At the HISS level, the (111) facet of Ba6PdSr2 (Fm-3m, no. 225) (14.4 Å thick) (remark: doubtful: it includes the strain energy of another functional's geometry) shows a surface energy of 0.27 J m⁻².

At the LDA level, the (001) facet of AuCu3In (Imma, no. 74) (6.4 Å thick) (remark: doubtful: it includes the strain energy of another functional's geometry) shows a surface energy of 1.74 J m⁻².

At the PBEsol level, the (110) facet of BiCaIO2 (Cmcm, no. 63) (20.9 Å thick) shows an E_vac − E_CBM of 2.35 eV.

According to PET-OMat-S (machine-learned potential), CoCuNi2 (P4/mmm, no. 123) (remark: without LO-TO splitting) has a highest-frequency Γ mode without LO–TO splitting of 284 1/cm.